Computed values

crystal	system	theory	remark	result
α-cristobalite SiO2(101) slab with single (Q3) silanols at a coverage of 4.9 nm⁻²	surface O atom (bonded to H and Si, and to Sc of the adsorbate; level with the adsorbate-free surface's top heavy atom) beside the adsorbed product of the step O-Sc(C5H5)2* + O3 → O-Sc(C5H5)(C5H5O3)* (earlier: ScCp3 binds at O-H and loses Cp as CpH), coverage 0.61 per nm²	HSE06 ΔSCF on r2SCAN+rVV10 geometries	its lab check passed, but had no case like this; the product may have lower forms	binding energy E_b of the oxygen 1s level with respect to the vacuum level of the surface without adsorbates (calibrated to one measured line) 539.65 eV; ΔE_B(O 1s) relative to the substrate line 1.70 eV
aminated m-HfO2(001) with 3.8 bridging NH2/nm² and 3.8 bridging OH/nm²	surface O atom (bonded to H and 2 Hf; accepting an H bond from O, donating an H bond to O; 0.4 Å below the adsorbate-free surface's top heavy atom) beside reacted hexafluoroacetylacetone (enol) (split into C5HF6O2 (on Hf) and H (on O)), coverage 0.95 per nm²	HSE06 ΔSCF on r2SCAN+rVV10 geometries	its lab check passed, but had no case like this; the surface is metastable, as it has a lower form; other products may be lower	binding energy E_b of the oxygen 1s level with respect to the vacuum level of the surface without adsorbates (calibrated to one measured line) 535.91 eV; ΔE_B(O 1s) relative to the substrate line 1.21 eV
(2×2)-O_fcc/Ir(111) at θ_O = 0.25	surface O atom (bonded to C of the adsorbate; 2.3 Å above the adsorbate-free surface's top heavy atom) beside reacted Cr(CO)6 (split into C4CrO4 (on Ir), CO2 (with O from the slab, with no bond to the surface) and CO (on Ir)), coverage 0.98 per nm²	r2SCAN ΔSCF on r2SCAN+rVV10 geometries	its lab check passed, but had no case like this; other products may be lower	O 1s binding energy (referenced to the Fermi level, calibrated to one measured line) 533.51 eV
clean Rh(111)	O atom (bonded to C and Ti) of intact adsorbed Ti(OMe)4, coverage 1.01 per nm²	RPBE ΔSCF on r2SCAN+rVV10 geometries	its lab check passed, but had no case like this	O 1s binding energy (referenced to the Fermi level, calibrated to one measured line) 530.74 eV
surface-hydroxylated m-ZrO2(-111) (4.5 OH_br/nm²)	surface O atom (bonded to Zr, and to Zr of the adsorbate; 0.6 Å above the adsorbate-free surface's top heavy atom; one of 2 alike) beside the adsorbed product of the step O-H* + (O)2Zr(NMe2)2* → (O)3Zr(NMe2)* + HNMe2 (earlier: Zr(NMe2)4 binds at O-H and loses NMe2 as HNMe2, then the grafted group loses NMe2 as HNMe2 to another O-H), coverage 0.75 per nm²	r2SCAN ΔSCF on r2SCAN+rVV10 geometries	its lab check passed, but had no case like this; the product may have lower forms	binding energy E_b of the oxygen 1s level with respect to the vacuum level of the surface without adsorbates (calibrated to one measured line) 533.81 eV; ΔE_B(O 1s) relative to the substrate line -0.86 eV; initial-state contribution to the substrate-referenced oxygen 1s binding-energy shift -0.90 eV; core-hole screening contribution to the O 1s BE shift relative to the substrate signal 0.04 eV
adsorbate-free β-Ga2O3(010)	surface O atom (bonded to 2 Ga, and to B of the adsorbate; 0.2 Å above the adsorbate-free surface's top heavy atom) beside reacted BCl3 (split into BCl2 (on Ga and O) and Cl (on Ga)), coverage 0.73 per nm²	r2SCAN ΔSCF on r2SCAN+rVV10 geometries	its lab check passed, but had no case like this; the surface is metastable, as it has a lower form; other products may be lower	binding energy E_b of the oxygen 1s level with respect to the vacuum level of the surface without adsorbates (calibrated to one measured line) 538.26 eV; ΔE_B(O 1s) relative to the substrate line 1.92 eV; initial-state contribution to the substrate-referenced oxygen 1s binding-energy shift 1.82 eV; core-hole screening contribution to the O 1s BE shift relative to the substrate signal 0.10 eV
OH-terminated α-Al2O3(1-102) with terminal and bridging OH densities of 4.1 and 4.1 nm⁻², respectively	surface O atom (bonded to H and Al, and to Si of the adsorbate; donating an H bond to Cl; 0.2 Å above the adsorbate-free surface's top heavy atom) beside reacted SiCl4 (split into Cl3Si (on O) and Cl (on Al)), coverage 0.82 per nm²	r2SCAN ΔSCF on r2SCAN+rVV10 geometries	its lab check passed, but had no case like this; other products may be lower	binding energy E_b of the oxygen 1s level with respect to the vacuum level of the surface without adsorbates (calibrated to one measured line) 538.60 eV; ΔE_B(O 1s) relative to the substrate line 2.78 eV; initial-state contribution to the substrate-referenced oxygen 1s binding-energy shift 2.51 eV; core-hole screening contribution to the O 1s BE shift relative to the substrate signal 0.27 eV
clean MgO(100) slab	surface O atom (bonded to 4 Mg, and to C of the adsorbate; 0.3 Å above the adsorbate-free surface's top heavy atom) beside intact adsorbed hexafluorobutadiene, coverage 0.71 per nm²	PBEsol ΔSCF on r2SCAN+rVV10 geometries	its lab check passed, but had no case like this; at best metastable, as a reacted form is lower	binding energy E_b of the oxygen 1s level with respect to the vacuum level of the surface without adsorbates (calibrated to one measured line) 537.11 eV; ΔE_B(O 1s) relative to the substrate line 3.07 eV
clean TiN(100) slab	O atom (in C5O5W; bonded to C) of the adsorbed product of the step W(CO)6 → W(CO)5* + CO*, coverage 0.86 per nm²	PBEsol ΔSCF on r2SCAN+rVV10 geometries	its lab check passed, but had no case like this; the program warned about the relaxation's electronic state; the product may have lower forms; a charge-transfer final state, so the main line may lie higher	O 1s binding energy (referenced to the Fermi level, calibrated to one measured line) 532.61 eV
amorphous Ta2O5 with 4.7 OH groups/nm²	surface O atom (bonded to H and Ta, and to Al of the adsorbate; 2.3 Å below the adsorbate-free surface's top heavy atom) beside the adsorbed product of the step O-H* + O-AlMe2* → (O)2AlMe* + CH4 (earlier: AlMe3 monomer binds at O-H and loses Me as CH4), coverage 0.79 per nm²	HSE06 ΔSCF on r2SCAN+rVV10 geometries	its lab check passed, but had no case like this; one small patch, and a learned potential made the glass; the surface is metastable, as it has a lower form; the product may have lower forms	binding energy E_b of the oxygen 1s level with respect to the vacuum level of the surface without adsorbates (calibrated to one measured line) 537.16 eV; ΔE_B(O 1s) relative to the substrate line 1.84 eV
clean InP(110) slab	O atom (bonded to P of the surface) of adsorbed atomic O, coverage 0.68 per nm²	PBEsol ΔSCF on r2SCAN+rVV10 geometries	its lab check passed, but had no case like this	binding energy E_b of the oxygen 1s level with respect to the vacuum level of the surface without adsorbates (calibrated to one measured line) 534.16 eV
hydroxyl-covered anatase TiO2(001) with a terminal OH density of 4.7 × 10¹⁴ cm⁻²	surface O atom (bonded to 2 Ti, and to Si of the adsorbate; 1.1 Å below the adsorbate-free surface's top heavy atom) beside intact adsorbed SiF4, coverage 0.78 per nm²	PBEsol ΔSCF on r2SCAN+rVV10 geometries	its lab check passed, but had no case like this; the real surface's full reconstruction is left out	binding energy E_b of the oxygen 1s level with respect to the vacuum level of the surface without adsorbates (calibrated to one measured line) 536.84 eV; ΔE_B(O 1s) relative to the substrate line 1.15 eV